Calculated properties

## ordered Cs<sub>0.5</sub>K<sub>0.25</sub>Na<sub>0.25</sub>H (P2/m)
r2SCAN results
hole mass (at 14° from the normal to the ab plane): 0.91 m_e
hole mass (along b): 1.6 m_e
hole mass (at 14° from a): 2.3 m_e

## VMgBi<sub>2</sub>O<sub>6</sub> (P2<sub>1</sub>/c)
r²SCAN+U results
calculated band gap: 1.24 eV

## GaMg<sub>4</sub>Ca<sub>5</sub> (P4/mmm)
r2SCAN results
mean Bader charge (Ca): 1.22 e
mean Bader charge (Mg): -1.10 e
mean Bader charge (Ga): -1.71 e

## SrHfS3 (P21/m)
r²SCAN+SOC results
r2SCAN gap with the coupling: 1.32 eV

## Ba2BiV3O11 (P21/c)
r2SCAN results
energy above hull: 14 meV/atom
cohesive energy: 5.76 eV/atom
density: 5.07 g/cm³
formation energy with spin-orbit coupling: -2.688 eV/atom

## FeOCl-type titanium nitride iodide
r²SCAN+rVV10 results
mean Bader charge (Ti): 1.99 e
mean Bader charge (N): -1.52 e
mean Bader charge (I): -0.48 e

## UCs<sub>2</sub>Br<sub>5</sub>Cl (I4mm)
r²SCAN+U results
quadrupole coupling size (Cl): 4.34 MHz
highest NQR line (Cl): 2.17 MHz

## ThCu<sub>2</sub>Ba<sub>2</sub>Te<sub>5</sub> (C2/m)
r²SCAN+rVV10 results
electron density of states mass: 0.48 m_e
effective density of conduction states at 300 K: 8.4e+18 per cm³
distance to the next conduction band: 0.89 eV
hole mass: 0.84 m_e
hole density of states mass: 1.3 m_e
effective density of valence states at 300 K: 3.8e+19 per cm³

## Ti<sub>2</sub>NiAg<sub>2</sub>S<sub>6</sub> (P-31m)
r2SCAN results
electron mass (in the ab plane): 1.7 m_e
electron mass (along c): 2.2 m_e

## Zn<sub>3</sub>Cr<sub>4</sub>Hf<sub>2</sub>C<sub>3</sub> (C2/c)
r2SCAN results
states at the Fermi level per eV per atom of its element (Hf 5d): 0.41
states at the Fermi level per eV per atom of its element (Cr 3d): 0.74
states at the Fermi level per eV per atom of its element (Zn 3d): 0.016
states at the Fermi level per eV per atom of its element (C 2p): 0.12

## La2Rh (R-3m)
r2SCAN results
log moment slope with log volume: -0.90
hydrostatic bulk modulus: 20.0 GPa

## Ba2LaGaSe5 (Cmc21)
r²SCAN+rVV10 results
volume: 30.3 Å³/atom

## C<sub>12</sub>H<sub>12</sub>FeO<sub>6</sub> (P2<sub>1</sub>/c)
r²SCAN+rVV10 results
energy above hull: 169 meV/atom
cohesive energy: 5.07 eV/atom
density: 1.78 g/cm³

## C<sub>8</sub>H<sub>12</sub>O<sub>2</sub> (P2<sub>1</sub>)
r²SCAN+rVV10 results
elastic constant (C46): 4.2 GPa

## VNb<sub>2</sub>Ta (P4/mmm)
r2SCAN results
absorption of a small sphere in water (400 to 700 nm): 13 μm²/μm³
absorption of a small sphere in water (700 to 1350 nm): 4.4 μm²/μm³

## CuPd<sub>5</sub>Ge (C2/c)
r2SCAN results
states at the Fermi level: 0.37 per eV per atom